Relaxed structures from a DFT study of these cases:
- an O vacancy with added H near the interface of Si4O5N2 on Si(001)
- an O vacancy near the interface of Si4O5N2 on Si(001)

They can include metastable forms and reference structures, such as a clean host or a free molecule. Learned potentials proposed many of the starting structures, and made any amorphous part.

A periodic cell (H7N22O53Si154, charge +2, net moment 1 μB), relaxed in r2SCAN:
236
Lattice="11.5491 0 0 0 11.5491 0 -0.5436 -0.5228 28.8671" pbc="T T T"
O 10.935 7.455 0.176
O 0.415 11.387 0.296
O 3.32 11.358 0.31
Si 10.323 11.468 0.492
Si 2.22 3.613 0.631
Si 9.318 3.939 0.625
O 5.163 6.089 0.573
Si 4.587 7.603 0.624
Si 4.963 11.324 0.613
Si 5.233 3.357 0.832
Si 9.49 7.53 1.03
Si 2.29 7.636 1.005
Si 1.865 11.39 1.114
Si 9.572 1.841 1.801
O 5.599 8.14 1.783
Si 5.483 5.311 2.028
Si 1.798 5.569 2.007
Si 9.555 9.649 1.979
Si 5.499 1.518 2.126
Si 1.848 1.872 2.207
Si 9.374 5.599 2.268
Si 5.554 9.718 2.268
Si 1.827 9.46 2.372
Si 7.596 1.753 3.257
Si 11.366 1.885 3.398
Si 11.416 5.59 3.43
Si 7.381 5.66 3.435
Si 7.619 9.693 3.399
Si 3.651 5.593 3.494
Si 11.35 9.482 3.513
Si 3.702 1.756 3.615
Si 3.704 9.586 3.722
Si 7.498 3.679 4.726
Si 7.494 7.649 4.719
Si 11.371 -0.079 4.774
Si 7.585 -0.032 4.821
Si 11.362 7.521 4.812
Si 3.702 3.711 4.903
Si 11.383 3.722 4.851
Si 3.701 7.535 4.868
Si 3.647 -0.081 5.031
Si 9.41 7.538 6.134
Si 1.673 -0.113 6.239
Si 9.483 -0.101 6.184
Si 1.749 3.686 6.228
Si 5.644 3.678 6.208
Si 9.417 3.706 6.154
Si 1.739 7.538 6.184
Si 5.635 7.564 6.189
Si 5.656 11.434 6.212
Si 5.647 5.625 7.55
Si 9.418 5.628 7.536
Si 1.706 9.475 7.526
Si 5.61 9.486 7.547
Si 9.443 9.479 7.502
Si 1.722 1.775 7.598
Si 5.621 1.765 7.585
Si 9.453 1.791 7.561
Si 1.744 5.624 7.574
Si 3.672 1.725 8.906
Si 7.534 1.738 8.931
Si 11.362 1.757 8.946
Si 3.696 5.61 8.914
Si 7.533 5.611 8.946
Si 11.351 5.611 8.923
Si 3.642 9.476 8.862
Si 7.534 9.472 8.899
Si 11.354 9.466 8.894
Si 3.677 3.637 10.245
Si 3.65 7.575 10.246
Si 7.517 -0.186 10.31
Si -0.182 3.663 10.286
Si 7.518 3.652 10.266
Si -0.18 7.565 10.267
Si 7.525 7.563 10.274
Si -0.182 11.36 10.302
Si 3.648 11.35 10.274
Si 5.554 -0.211 11.649
Si 1.766 3.609 11.619
Si 5.59 3.624 11.611
Si 9.429 3.592 11.613
Si 5.572 7.618 11.601
Si 9.455 7.568 11.626
Si 9.448 -0.202 11.673
Si 1.738 7.521 11.651
Si 1.752 11.33 11.678
Si 5.5 5.632 12.809
Si 9.467 5.564 12.826
Si 1.746 5.532 12.941
Si 1.748 1.7 13.043
Si 5.56 1.691 13.01
Si 9.434 1.696 13.057
Si 1.788 9.418 13.086
Si 5.595 9.478 13.108
Si 9.437 9.453 13.08
Si 7.475 5.671 13.987
Si -0.221 5.366 14.221
Si 3.675 5.603 14.293
Si 7.474 1.617 14.393
Si -0.181 1.655 14.423
Si 3.671 1.76 14.425
Si -0.171 9.344 14.414
Si 3.697 9.405 14.533
Si 7.538 9.527 14.519
Si 7.287 3.764 15.248
Si -0.163 7.271 15.527
Si 7.442 7.424 15.539
Si 3.583 3.74 15.743
Si 3.758 -0.145 15.816
Si -0.277 3.543 15.819
Si -0.137 11.259 15.816
Si 3.695 7.404 15.85
Si 7.573 -0.149 16.121
Si 9.389 6.882 16.649
Si 9.028 3.712 16.694
Si 5.602 4.343 16.782
Si 5.71 6.688 16.927
Si 1.659 6.81 16.915
Si 1.791 0.211 17.028
H 1.735 1.705 17.012
Si 1.678 4.314 17.065
Si 5.524 -0.105 17.406
Si 9.722 -0.043 17.447
N 9.212 5.268 17.407
O 8.262 2.566 17.697
O 1.404 7.808 18.226
O 6.056 3.853 18.331
N 9.598 7.521 18.27
O 5.209 10.069 18.317
O 6.169 6.842 18.513
O 10.262 1.076 18.592
N 5.609 1.243 18.569
Si 6.889 2.489 18.595
O 1.941 3.669 18.574
O 9.832 10.182 18.726
Si 9.597 5.909 18.913
Si 9.127 8.688 19.309
Si 1.849 0 19.36
O 11.052 5.448 19.47
Si 1.764 8.323 19.695
Si 4.356 9.948 19.706
O 3.341 8.685 19.785
N 3.486 -0.112 19.862
Si 6.987 6.958 19.894
N 7.576 8.646 19.913
N 1.037 9.999 19.892
Si 4.507 1.285 19.975
N 1.044 1.493 20.03
Si 10.903 1.458 20.029
O 7.541 2.276 20.065
Si 1.947 3.09 20.082
N 8.423 5.925 20.145
Si 10.953 10.077 20.095
N 3.507 2.591 20.615
O 10.169 8.796 20.622
O 1.273 7.107 20.689
O 7.661 -0.311 20.832
Si 0.372 5.706 20.832
O 10.46 -0.062 20.901
O 5.389 9.822 20.941
O 10.19 2.524 20.965
O 1.291 4.322 20.986
H 6.033 6.765 20.982
H 9.473 -0.113 21.083
Si 6.99 9.746 21.096
Si 7.141 1.224 21.237
N 5.475 1.319 21.426
Si 8.988 5.668 21.768
N 10.714 5.887 22.049
Si 4.474 2.582 22.131
O 8.62 4.163 22.262
Si 9.317 2.723 22.367
O 8.128 1.616 22.453
O 8.064 6.726 22.549
O 7.427 9.286 22.574
H 0.76 -0.412 22.901
O 5.665 7.533 23.357
Si 7.257 7.861 23.359
O 3.883 2.126 23.565
O 10.287 2.46 23.604
Si 10.973 6.226 23.742
H 1.127 4.652 23.849
O 10.846 7.82 24.048
Si 1.107 -0.377 24.338
N 0.869 5.511 24.319
O 3.265 8.185 24.286
H 7.114 4.456 24.371
O 2.659 0.039 24.478
O 9.642 5.616 24.453
Si 4.729 7.601 24.686
Si 3.692 1.194 24.917
N 7.866 7.828 24.941
O 0.197 0.779 25.018
N 0.907 9.613 25.023
Si 10.512 1.809 25.09
N 7.14 5.042 25.193
Si 10.94 8.875 25.297
O 9.823 10.04 25.346
O 5.059 0.482 25.392
O 4.637 6.114 25.362
Si 8.413 6.166 25.362
Si 2.223 8.625 25.472
O 9.204 1.017 25.605
N 5.397 8.709 25.814
Si 1.377 5.663 25.979
N 7.303 10.632 26.02
O 3.096 2.108 26.103
O 10.818 3.041 26.052
O 1.804 7.209 26.137
Si 7.074 8.917 26.058
Si 8.93 -0.458 26.23
Si 5.761 5.241 26.187
O 2.522 4.61 26.425
O 2.972 9.496 26.594
Si 5.986 0.027 26.666
O 10.893 8.063 26.691
N 5.145 3.769 26.813
Si 3.445 3.41 27.034
N 8.913 6.262 26.97
N 0.051 5.415 27.051
Si 4.451 9.201 27.153
O 6.557 1.38 27.35
Si -0.384 3.797 27.432
O 6.323 6.144 27.421
Si 10.497 6.671 27.444
O 7.475 8.474 27.57
O 9.279 -0.499 27.81
Si 6.138 2.847 27.948
N 5.106 10.637 27.853
Si 7.655 6.89 27.977
O 0.775 2.932 28.139
O 4.342 7.976 28.186
O 7.515 3.538 28.445
O 9.998 3.808 28.514
H 1.245 7.367 28.511
N 3.228 3.057 28.731

A periodic cell (H7N22O53Si154, charge +3), relaxed in r2SCAN:
236
Lattice="11.5491 0 0 0 11.5491 0 -0.5436 -0.5228 28.8671" pbc="T T T"
O 10.95 7.396 0.171
O 0.433 11.376 0.309
O 3.325 11.351 0.32
Si 10.336 11.446 0.509
Si 2.219 3.595 0.642
Si 9.34 3.909 0.627
O 5.175 6.06 0.591
Si 4.602 7.576 0.626
Si 4.971 11.3 0.618
Si 5.245 3.333 0.862
Si 9.503 7.5 1.014
Si 2.302 7.617 1.008
Si 1.876 11.374 1.133
Si 9.58 1.819 1.822
O 5.614 8.126 1.78
Si 5.499 5.296 2.049
Si 1.804 5.558 2.026
Si 9.566 9.62 1.986
Si 5.511 1.49 2.149
Si 1.849 1.862 2.234
Si 9.398 5.581 2.27
Si 5.56 9.695 2.284
Si 1.835 9.435 2.389
Si 7.606 1.734 3.272
Si 11.369 1.87 3.415
Si 7.405 5.638 3.438
Si 11.426 5.576 3.442
Si 7.629 9.679 3.405
Si 3.66 5.57 3.501
Si 11.356 9.474 3.522
Si 3.709 1.735 3.625
Si 3.708 9.567 3.735
Si 7.505 3.666 4.737
Si 7.504 7.636 4.722
Si 7.593 -0.048 4.835
Si 11.369 7.515 4.825
Si 11.375 11.458 4.798
Si 3.704 3.697 4.917
Si 11.385 3.714 4.867
Si 3.707 7.516 4.881
Si 3.652 11.449 5.05
Si 9.413 7.531 6.138
Si 9.484 -0.112 6.199
Si 1.753 3.673 6.234
Si 5.649 3.663 6.211
Si 9.42 3.694 6.162
Si 1.746 7.53 6.189
Si 5.645 7.551 6.188
Si 5.664 11.421 6.222
Si 1.68 11.424 6.255
Si 5.639 5.616 7.546
Si 9.417 5.621 7.534
Si 1.712 9.464 7.54
Si 9.442 9.47 7.51
Si 1.724 1.772 7.61
Si 5.619 1.762 7.592
Si 9.452 1.787 7.569
Si 1.738 5.617 7.571
Si 5.61 9.475 7.551
Si 3.675 1.719 8.914
Si 7.533 1.726 8.932
Si 11.36 1.747 8.948
Si 3.691 5.608 8.903
Si 7.528 5.603 8.935
Si 11.348 5.607 8.914
Si 3.65 9.466 8.87
Si 7.532 9.461 8.9
Si 11.352 9.457 8.895
Si 3.661 3.649 10.235
Si 3.642 7.56 10.243
Si -0.188 3.667 10.273
Si 7.503 3.653 10.255
Si 7.511 7.55 10.263
Si -0.187 7.555 10.257
Si -0.187 11.355 10.296
Si 3.643 11.35 10.277
Si 7.506 11.359 10.305
Si 1.755 3.607 11.613
Si 5.574 3.631 11.599
Si 9.422 3.59 11.592
Si 1.729 7.516 11.642
Si 5.567 7.61 11.599
Si 9.445 7.562 11.608
Si 5.55 11.334 11.649
Si 9.44 -0.21 11.659
Si 1.743 11.324 11.674
Si 5.484 5.632 12.815
Si 9.451 5.562 12.807
Si 1.727 5.534 12.928
Si 1.723 1.7 13.028
Si 5.522 1.713 12.987
Si 9.418 1.702 13.023
Si 1.773 9.409 13.071
Si 9.418 9.443 13.053
Si 5.581 9.469 13.095
Si 7.475 5.69 14.004
Si -0.24 5.357 14.216
Si 7.448 1.653 14.34
Si 3.653 5.605 14.294
Si -0.205 1.632 14.41
Si 3.639 1.741 14.422
Si -0.191 9.348 14.391
Si 3.681 9.396 14.52
Si 7.524 9.558 14.497
Si 7.277 3.777 15.246
Si -0.175 7.275 15.494
Si 7.448 7.461 15.535
Si 3.562 3.732 15.72
Si 3.693 -0.168 15.811
Si -0.296 3.527 15.795
Si -0.212 11.248 15.788
Si 3.68 7.404 15.854
Si 7.566 -0.067 16.018
Si 9.019 3.729 16.722
Si 9.4 6.927 16.684
Si 5.579 4.36 16.768
Si 5.72 6.709 16.931
Si 1.628 6.798 16.913
Si 1.708 0.096 17.033
H 1.681 1.594 17.042
Si 1.658 4.286 17.054
Si 5.535 -0.109 17.316
Si 9.621 -0.088 17.427
N 9.23 5.293 17.381
O 8.249 2.632 17.742
O 1.324 7.763 18.211
O 5.315 10.046 18.211
O 6.009 3.873 18.307
N 9.63 7.527 18.287
O 9.319 10.146 18.321
N 5.601 1.264 18.443
O 1.927 3.607 18.53
O 6.214 6.835 18.491
O 10.191 0.99 18.555
Si 6.854 2.516 18.598
Si 9.629 5.93 18.907
Si 9.217 8.834 19.247
Si 1.796 -0.147 19.376
O 11.077 5.413 19.432
O 3.391 8.583 19.542
N 3.508 -0.184 19.649
Si 4.388 9.867 19.561
Si 1.788 8.283 19.665
Si 4.492 1.239 19.809
Si 7.059 6.97 19.873
N 7.665 8.598 19.922
N 1.003 1.388 19.958
Si 1.868 2.951 20.019
N 1.14 9.883 20.05
Si 10.832 1.192 20.054
O 7.365 2.282 20.107
N 8.448 5.873 20.123
O 10.235 8.849 20.526
N 3.437 2.459 20.572
O 1.349 7.016 20.659
O 7.517 -0.345 20.755
Si 0.412 5.638 20.783
O 5.36 9.661 20.836
O 10.601 -0.142 20.947
O 10.12 2.383 20.9
O 1.263 4.215 20.943
H 6.093 6.738 20.947
Si 6.974 9.698 21.021
Si -0.258 9.948 21.057
Si 7.022 1.136 21.227
N 5.338 1.111 21.358
Si 9.016 5.609 21.725
N 10.754 5.848 22.026
Si 3.879 1.628 22.091
H 2.878 0.556 22.238
O 8.658 4.113 22.238
Si 9.239 2.61 22.259
O 7.977 1.599 22.454
O 7.365 9.248 22.545
H 0.065 9.691 22.465
O 8.123 6.659 22.577
Si 7.28 7.822 23.302
O 5.693 7.434 23.366
O 4.025 2.159 23.643
O 10.194 2.379 23.553
H 1.428 4.861 23.709
Si 11.009 6.165 23.702
O 10.915 7.775 24.058
H 7.109 4.459 24.338
N 0.9 5.464 24.327
O 3.276 8.101 24.303
O 9.707 5.587 24.487
O 2.702 0.067 24.64
Si 4.765 7.532 24.678
Si 1.232 -0.386 24.901
O 0.149 0.728 24.887
N 7.895 7.805 24.912
Si 3.795 1.264 24.99
Si 10.438 1.802 25.02
N 0.933 9.561 25.093
N 7.168 5.001 25.19
Si 8.438 6.139 25.329
Si 10.917 8.803 25.303
O 4.652 6.063 25.391
O 9.866 10.018 25.379
O 5.112 0.484 25.457
Si 2.273 8.518 25.506
O 9.211 0.98 25.646
N 5.413 8.669 25.801
O 10.881 2.959 26.02
Si 1.385 5.605 25.977
Si 7.096 8.871 26.029
N 7.324 10.591 26.042
O 3.113 2.098 26.177
Si 5.797 5.198 26.19
O 1.821 7.15 26.202
Si 8.941 11.051 26.251
O 2.548 4.594 26.469
O 2.996 9.458 26.593
Si 6.036 -0.008 26.714
O 10.908 8.018 26.707
N 5.173 3.731 26.84
N 0.048 5.357 27.033
N 8.916 6.228 26.956
Si 3.475 3.416 27.085
Si 4.489 9.159 27.149
O 6.6 1.336 27.425
Si -0.373 3.735 27.402
O 6.334 6.097 27.44
Si 10.497 6.612 27.435
O 7.479 8.436 27.554
O 9.297 11.016 27.83
N 5.122 10.596 27.87
Si 6.154 2.813 27.98
Si 7.667 6.856 27.962
O 0.793 2.897 28.142
O 4.35 7.94 28.183
O 7.511 3.529 28.491
O 9.996 3.722 28.471
H 1.244 7.354 28.522
N 3.239 3.05 28.776

A periodic cell (H7N22O53Si154, charge +1), relaxed in r2SCAN:
236
Lattice="11.5491 0 0 0 11.5491 0 -0.5436 -0.5228 28.8671" pbc="T T T"
O 10.9 7.275 0.135
O 0.39 11.335 0.262
O 3.274 11.3 0.292
Si 9.286 3.816 0.534
Si 10.293 11.403 0.497
O 5.131 6.011 0.57
Si 4.551 7.521 0.634
Si 4.917 11.242 0.614
Si 2.191 3.549 0.671
Si 5.179 3.272 0.816
Si 9.459 7.435 0.995
Si 2.257 7.572 1.019
Si 1.828 11.339 1.117
Si 9.556 1.777 1.801
O 5.573 8.076 1.773
Si 5.464 5.228 2.021
Si 1.79 5.513 2.033
Si 9.548 9.566 1.957
Si 5.473 1.446 2.121
Si 1.832 1.812 2.236
Si 9.381 5.492 2.201
Si 5.53 9.653 2.265
Si 1.804 9.412 2.376
Si 7.575 1.706 3.254
Si 11.345 1.848 3.411
Si 11.394 5.544 3.425
Si 7.39 5.589 3.397
Si 7.608 9.641 3.383
Si 3.653 5.551 3.505
Si 11.33 9.443 3.517
Si 3.694 1.709 3.631
Si 3.687 9.549 3.726
Si 7.492 3.639 4.726
Si 7.496 7.594 4.695
Si 7.58 -0.078 4.814
Si 11.349 7.485 4.813
Si 11.358 11.438 4.785
Si 3.699 3.675 4.913
Si 11.372 3.692 4.86
Si 3.698 7.502 4.873
Si 3.644 11.429 5.047
Si 9.401 7.524 6.137
Si 9.473 -0.113 6.194
Si 1.744 3.676 6.235
Si 5.643 3.665 6.215
Si 9.408 3.692 6.163
Si 1.733 7.525 6.186
Si 5.642 7.547 6.183
Si 5.658 11.417 6.223
Si 1.669 11.426 6.251
Si 9.416 5.622 7.544
Si 1.71 9.468 7.536
Si 9.443 9.472 7.513
Si 1.726 1.774 7.612
Si 5.628 1.761 7.596
Si 9.452 1.787 7.574
Si 1.746 5.621 7.58
Si 5.649 5.62 7.556
Si 5.621 9.473 7.554
Si 3.682 1.752 8.925
Si 3.699 5.63 8.922
Si 11.355 5.628 8.929
Si 3.651 9.492 8.873
Si 7.54 9.487 8.917
Si 11.358 9.482 8.906
Si 7.537 1.758 8.951
Si 11.367 1.777 8.96
Si 7.533 5.626 8.957
Si -0.17 -0.162 10.315
Si 3.665 -0.169 10.288
Si 7.528 -0.16 10.329
Si -0.171 3.694 10.299
Si 3.69 3.676 10.27
Si 7.525 3.68 10.289
Si -0.17 7.585 10.277
Si 3.664 7.596 10.262
Si 7.536 7.581 10.289
Si 9.445 3.646 11.629
Si 1.775 3.662 11.645
Si 5.602 3.686 11.646
Si 9.47 7.609 11.637
Si 5.588 7.662 11.62
Si 1.769 -0.167 11.693
Si 5.569 -0.157 11.672
Si 9.463 -0.152 11.69
Si 1.751 7.565 11.664
Si 9.491 5.619 12.854
Si 5.545 5.701 12.864
Si 5.568 1.757 13.037
Si 1.763 5.593 12.972
Si 1.754 1.758 13.069
Si 9.453 1.762 13.069
Si 1.808 9.471 13.092
Si 5.622 9.528 13.122
Si 9.458 9.499 13.085
Si 7.528 5.78 14.057
Si -0.203 5.454 14.264
Si 3.699 5.681 14.325
Si 7.492 1.726 14.399
Si -0.147 9.437 14.418
Si -0.172 1.718 14.457
Si 3.676 1.818 14.458
Si 3.719 9.467 14.54
Si 7.567 9.63 14.526
Si 7.34 3.862 15.3
Si -0.11 7.381 15.546
Si 7.543 7.558 15.606
Si -0.178 -0.22 15.842
Si 3.742 -0.098 15.841
Si -0.249 3.626 15.847
Si 3.622 3.817 15.768
Si 3.739 7.485 15.889
Si 7.642 -0.015 16.079
Si 9.084 3.868 16.757
Si 5.638 4.453 16.816
Si 9.505 7.103 16.793
Si 5.788 6.809 16.955
Si 1.693 6.903 16.958
Si 1.755 0.151 17.067
H 1.745 1.65 17.127
Si 1.711 4.388 17.082
Si 5.6 -0.04 17.32
N 9.299 5.441 17.418
Si 9.698 -0.037 17.53
O 8.339 2.766 17.806
O 5.384 10.112 18.226
O 1.378 7.874 18.269
N 5.68 1.346 18.446
O 6.065 3.96 18.364
N 9.807 7.635 18.447
O 6.286 7.003 18.517
O 9.518 10.228 18.511
O 10.248 1.078 18.645
Si 6.929 2.608 18.621
O 1.978 3.715 18.57
Si 9.715 6.002 18.951
Si 1.865 -0.056 19.41
O 11.145 5.426 19.464
Si 9.42 8.93 19.461
N 3.583 -0.102 19.633
O 3.438 8.666 19.598
Si 4.451 9.94 19.565
Si 1.834 8.364 19.732
Si 4.565 1.323 19.795
Si 7.145 7.07 19.887
N 1.069 1.485 20.004
Si 1.939 3.041 20.042
N 7.828 8.665 20.044
Si 10.897 1.313 20.125
O 7.42 2.332 20.134
N 8.486 5.922 20.119
N 1.236 9.986 20.181
N 3.505 2.53 20.573
O 1.373 7.087 20.712
O 7.59 -0.289 20.82
Si 0.456 5.686 20.817
O 10.395 9.043 20.831
O 5.436 9.713 20.829
O 10.158 2.505 20.947
H 6.158 6.839 20.943
O 1.336 4.287 21
O 10.707 0.022 21.11
Si 7.04 9.758 21.078
Si 7.059 1.192 21.249
Si -0.056 10.175 21.3
N 5.38 1.156 21.36
Si 9.005 5.656 21.719
N 10.744 5.866 22.016
H 2.903 0.523 22.069
Si 3.887 1.617 22.064
O 8.595 4.181 22.237
Si 9.229 2.701 22.283
O 7.993 1.661 22.485
O 8.124 6.725 22.56
O 7.331 9.3 22.622
O 5.651 7.434 23.342
Si 7.238 7.838 23.308
O 3.911 2.047 23.639
O 10.133 2.534 23.604
H 1.221 4.677 23.698
Si 10.972 6.159 23.686
Si 0.958 10.925 23.837
O 10.926 7.786 24.01
O 2.434 -0.065 24.327
H 7.048 4.412 24.288
N 0.854 5.425 24.272
O 3.204 8.061 24.263
O -0.053 0.492 24.429
O 9.657 5.615 24.47
Si 4.706 7.495 24.648
Si 3.534 1.03 24.889
Si 10.466 1.658 24.906
N 7.83 7.769 24.92
N 7.09 4.96 25.137
N 0.839 9.557 25.149
O 4.577 6.017 25.334
Si 8.356 6.097 25.312
Si 10.804 8.722 25.32
O 4.851 0.23 25.389
O 9.76 9.924 25.419
Si 2.213 8.424 25.488
O 9.2 0.917 25.595
N 5.333 8.613 25.793
Si 1.314 5.493 25.932
O -0.453 2.683 25.973
Si 7.017 8.83 26.032
H 0.945 10.158 25.979
N 7.233 10.552 26.009
O 2.994 1.927 26.122
Si 5.709 5.132 26.143
O 1.755 7.045 26.154
Si 8.852 11.025 26.245
O 2.457 4.447 26.374
Si 5.878 -0.089 26.629
O 2.904 9.358 26.59
O 10.852 7.883 26.677
N 5.072 3.661 26.767
N 8.832 6.152 26.937
Si 3.382 3.265 27.006
N -0.033 5.214 26.967
Si 4.408 9.09 27.152
O 6.442 1.29 27.262
Si -0.403 3.563 27.33
O 6.262 6.032 27.387
Si 10.427 6.468 27.409
O 7.403 8.375 27.547
N 5.045 10.526 27.849
O 9.209 10.991 27.822
Si 6.05 2.743 27.913
Si 7.59 6.788 27.95
O 0.698 2.824 28.231
O 9.834 3.535 28.229
O 4.291 7.862 28.169
O 7.402 3.432 28.463
H 1.2 7.275 28.522
N 3.172 2.973 28.716

A periodic cell (H7N22O53Si154, charge +1), relaxed in r2SCAN:
236
Lattice="11.5491 0 0 0 11.5491 0 -0.5436 -0.5228 28.8671" pbc="T T T"
O 10.916 7.316 0.132
O 0.398 11.349 0.289
O 3.296 11.312 0.309
Si 9.301 3.83 0.525
Si 10.304 11.41 0.498
O 5.134 6.026 0.57
Si 4.56 7.54 0.631
Si 4.938 11.253 0.615
Si 2.19 3.565 0.677
Si 5.179 3.282 0.822
Si 9.479 7.453 0.996
Si 2.268 7.585 1.015
Si 1.844 11.349 1.117
Si 9.565 1.788 1.795
O 5.578 8.082 1.783
Si 5.472 5.242 2.016
Si 1.8 5.529 2.035
Si 9.559 9.578 1.962
Si 5.483 1.456 2.126
Si 1.842 1.821 2.237
Si 9.403 5.505 2.194
Si 5.542 9.661 2.266
Si 1.818 9.421 2.376
Si 7.586 1.717 3.251
Si 11.353 1.854 3.407
Si 7.406 5.597 3.386
Si 11.407 5.553 3.427
Si 7.618 9.648 3.384
Si 3.663 5.561 3.504
Si 11.342 9.451 3.516
Si 3.702 1.717 3.632
Si 3.698 9.557 3.726
Si 7.502 3.649 4.72
Si 7.507 7.599 4.69
Si 7.587 -0.069 4.811
Si 11.359 7.493 4.812
Si 11.366 11.445 4.782
Si 3.707 3.683 4.911
Si 11.382 3.697 4.857
Si 3.707 7.511 4.872
Si 3.65 11.436 5.047
Si 9.41 7.528 6.133
Si 9.48 -0.11 6.19
Si 1.752 3.679 6.233
Si 5.653 3.671 6.21
Si 9.416 3.697 6.157
Si 1.742 7.529 6.185
Si 5.651 7.55 6.179
Si 5.665 11.422 6.219
Si 1.675 11.43 6.25
Si 9.423 5.625 7.538
Si 1.715 9.471 7.534
Si 5.628 9.477 7.549
Si 9.449 9.475 7.507
Si 1.733 1.777 7.61
Si 5.634 1.765 7.591
Si 9.459 1.79 7.567
Si 1.751 5.624 7.578
Si 5.656 5.623 7.551
Si 3.688 1.753 8.921
Si 7.544 1.758 8.944
Si 3.705 5.63 8.918
Si 11.359 5.628 8.926
Si 3.657 9.492 8.869
Si 7.546 9.487 8.911
Si 11.362 9.482 8.902
Si 11.371 1.777 8.955
Si 7.54 5.628 8.951
Si -0.169 -0.163 10.31
Si 3.669 -0.17 10.283
Si 7.533 -0.162 10.321
Si -0.169 3.692 10.296
Si 3.695 3.676 10.266
Si 7.531 3.68 10.279
Si -0.168 7.584 10.273
Si 3.668 7.595 10.257
Si 7.54 7.581 10.283
Si 9.444 3.643 11.625
Si 1.777 3.659 11.638
Si 5.61 3.682 11.637
Si 9.471 7.605 11.634
Si 5.592 7.657 11.613
Si 1.77 -0.17 11.685
Si 5.575 -0.162 11.664
Si 9.464 -0.157 11.686
Si 1.752 7.56 11.657
Si 9.49 5.614 12.851
Si 5.554 5.694 12.855
Si 5.578 1.752 13.026
Si 1.762 5.588 12.967
Si 1.754 1.754 13.061
Si 9.446 1.757 13.063
Si 1.807 9.466 13.082
Si 5.627 9.522 13.115
Si 9.457 9.495 13.082
Si 7.53 5.771 14.059
Si -0.205 5.446 14.261
Si 3.705 5.666 14.308
Si -0.179 1.722 14.443
Si 7.49 1.713 14.406
Si 3.684 1.814 14.438
Si -0.146 9.428 14.412
Si 3.72 9.455 14.524
Si 7.566 9.616 14.527
Si 7.337 3.852 15.3
Si -0.116 7.373 15.546
Si 7.547 7.546 15.612
Si -0.202 -0.219 15.822
Si 3.755 -0.105 15.814
Si -0.259 3.618 15.846
Si 3.624 3.804 15.754
Si 3.752 7.47 15.866
Si 7.625 -0.037 16.091
Si 9.071 3.857 16.765
Si 5.632 4.439 16.813
Si 9.505 7.089 16.806
Si 1.71 6.858 16.91
Si 1.756 0.197 16.994
Si 5.788 6.794 16.955
H 1.741 1.695 17.06
Si 1.714 4.364 17.067
Si 5.578 -0.06 17.334
N 9.289 5.43 17.429
Si 9.686 -0.045 17.526
O 8.32 2.751 17.808
O 5.317 10.095 18.245
O 1.432 7.816 18.252
O 6.045 3.938 18.362
N 5.654 1.324 18.46
O 6.264 6.99 18.523
N 9.81 7.622 18.465
O 9.59 10.205 18.513
O 10.238 1.078 18.631
Si 6.911 2.591 18.625
O 1.99 3.729 18.573
Si 9.697 5.986 18.968
Si 1.87 0.041 19.322
H 0.323 9.878 19.263
O 11.126 5.402 19.476
Si 9.399 8.916 19.476
Si 4.43 9.943 19.613
N 3.543 -0.109 19.676
Si 1.851 8.253 19.724
O 3.409 8.671 19.733
Si 4.553 1.321 19.821
Si 7.124 7.061 19.896
N 1.053 1.503 19.974
Si 1.939 3.053 20.045
N 7.801 8.666 20.031
N 1.071 9.96 19.969
Si 10.875 1.317 20.119
O 7.403 2.315 20.135
N 8.464 5.915 20.127
N 3.496 2.529 20.583
O 1.352 7.048 20.723
O 7.58 -0.297 20.82
Si 0.413 5.646 20.848
O 10.375 9.047 20.835
O 10.144 2.505 20.945
O 5.429 9.728 20.857
O 1.321 4.269 21.012
H 6.134 6.845 20.95
O 10.691 0.015 21.072
Si 7.036 9.751 21.098
Si 7.051 1.181 21.26
N 5.368 1.148 21.374
Si -0.114 10.175 21.458
Si 8.976 5.638 21.736
N 10.714 5.832 22.032
H 2.886 0.546 22.097
Si 3.881 1.625 22.094
O 8.56 4.157 22.227
Si 9.222 2.691 22.295
O 7.992 1.642 22.489
O 8.095 6.711 22.559
O 7.343 9.285 22.628
Si 7.23 7.826 23.333
O 5.643 7.44 23.353
O 10.136 2.526 23.602
O 3.932 2.064 23.658
H 1.197 4.693 23.734
Si 10.926 6.144 23.717
O 10.751 7.744 24.007
Si 1.003 10.883 24.068
O 2.487 -0.054 24.349
H 7.057 4.373 24.343
N 0.839 5.46 24.288
O 3.224 8.083 24.282
O -0.024 0.515 24.416
O 9.62 5.529 24.468
Si 4.703 7.513 24.671
Si 3.568 1.049 24.921
Si 10.49 1.668 24.918
N 7.821 7.752 24.935
N 0.857 9.458 24.983
N 7.087 4.952 25.17
Si 8.357 6.084 25.33
Si 10.87 8.744 25.286
O 4.898 0.268 25.403
O 4.587 6.033 25.359
O 9.783 9.925 25.403
Si 2.185 8.492 25.477
O 9.234 0.922 25.611
N 5.352 8.63 25.807
Si 1.332 5.544 25.947
O -0.425 2.712 25.96
Si 7.033 8.837 26.045
N 7.262 10.559 26.016
O 3.007 1.947 26.139
Si 5.71 5.149 26.169
O 1.792 7.08 26.167
Si 8.893 11.014 26.241
O 2.459 4.467 26.379
Si 5.917 -0.076 26.645
O 2.917 9.401 26.583
O 10.881 7.898 26.655
N 5.074 3.676 26.788
N 8.851 6.164 26.948
Si 3.383 3.29 27.018
N -0.019 5.241 26.979
Si 4.404 9.117 27.145
O 6.475 1.306 27.283
Si -0.392 3.591 27.323
O 6.275 6.047 27.41
Si 10.447 6.51 27.402
O 7.425 8.389 27.561
O 9.228 10.987 27.826
Si 6.057 2.755 27.926
N 5.066 10.545 27.856
Si 7.608 6.803 27.958
O 0.693 2.848 28.242
O 9.825 3.529 28.197
O 4.302 7.897 28.182
O 7.395 3.46 28.493
H 1.21 7.291 28.52
N 3.172 2.99 28.728
